1. Nb3TiSi2Sn2 (P-3m1), P-3m1 order with 20% unlike pairs: DFT-HSE06 N(E) within ~0.4 eV of EF 0.427 states/eV per atom